Simulation summary

Formula	Space group	System	Functional	Remark	Result
CeN4Zr2	Pnma, #62	-	r2SCAN meta-GGA	-	bulk modulus B 187 GPa
W3TeSe5	Cm	-	r2SCAN+rVV10	-	E_compound − E_competing phases 18 meV atom⁻¹
Mg6Zn7InTe7Se7	P1	(101) surface	r2SCAN meta-GGA	may be polar	surface energy 0.49 J m⁻²
La2O9Ti3	Imma, #74	-	r2SCAN meta-GGA	-	calculated bandgap 2.64 eV
BrPSn	P41, #76	-	DFT (PBEsol)	-	volume per atom 28.6 Å³/atom
niobium(II) oxide	Pm-3m, #221	(100) surface, slab: large	r2SCAN meta-GGA	-	adsorption energy E_ads of H at the r2SCAN level -0.59 eV
Zn2Be8Se7S3	P1	-	r2SCAN+rVV10	-	minimum CB to CB+1 separation ΔE_min around the CBM 0.07 eV; effective electron mass mn* in the direction of lowest mass 0.34 m₀; electron effective mass in the heaviest direction 1.11 m₀; energy of the lowest opposite-spin conduction state above the conduction band minimum 0.00 eV; splitting between the lowest and next conduction bands at the conduction band minimum 0.40 eV; minimum splitting between the top two valence bands near the VBM 0.01 eV
Be3Zr2O7	P-421m	interstitial H	the study of a defect in HSE06 (with r2SCAN's lattice and size correction)	-	interstitial H donor level below the CBM (HSE06) 1.65 eV; defect acceptor ionization energy EA − EV calculated with HSE06 3.76 eV; min(ET − EV, EC − ET) for the deepest defect level in HSE06 1.65 eV; HSE06 formation energy of H_i⁺ at the VBM (H2 gas reference) -1.96 eV
F16MoO2Te3Ti3	P1, #1	-	r2SCAN+rVV10	-	ΔHf -2.90 eV atom⁻¹
lead monosulfide	Pnma, #62	neutral sulfur-site vacancy	r2SCAN+rVV10	-	vacancy-induced change in total magnetic moment 0.00 μB
PtGe3O8	P-421m	-	an optimally tuned hybrid (PBE-based, with a spin-orbit correction)	-	calculated difference between the minimum direct gap and the fundamental gap with the optimally tuned hybrid functional 0.08 eV
Ca5La4Ge10	Amm2	-	r2SCAN meta-GGA	-	calculated bandgap 0.00 eV
yttrium oxyborate	Cmc21, #36	-	r2SCAN meta-GGA	-	volume per atom 12.2 Å³/atom
Bi6FeGe4Te18Tl	P-3m1, #164	-	r2SCAN+rVV10	-	net magnetization 0.00 μ_B/atom
MgRuSn	Cmcm	-	r2SCAN meta-GGA	-	volume per atom 17.6 Å³/atom
GePd2Pt	Pnma, #62	-	r2SCAN meta-GGA	-	volume per atom 15.2 Å³/atom
IO5V	Pc, #7	-	r2SCAN+D4	-	ΔHf -1.35 eV atom⁻¹
InSe3	P1	-	HSE06 hybrid DFT	-	calculated bandgap 1.45 eV
AsBrLa4Sc4Se10	P1, #1	(001) surface	r2SCAN meta-GGA	-	surface energy 0.55 J m⁻²
FeSbTi	P4/nmm, #129	-	r2SCAN meta-GGA	-	largest atom-resolved magnetic moment 2.42 μB; magnetisation μ0M 0.26 T; abs(P(EF)) 49 %
Li6Mo2Se4Te3	P312, #149	-	HSE06 hybrid DFT	-	calculated direct band gap 1.28 eV
Ga4In3Ni3	Im-3m, #229	-	r2SCAN meta-GGA	-	net magnetization 0.00 μ_B/atom
N3ScTi5	C2/m, #12	(100) surface	DFT (PBEsol)	-	work function φ 3.17 eV
O6Tl2W	Pbcn, #60	-	HSE06 hybrid DFT	-	calculated direct band gap 1.65 eV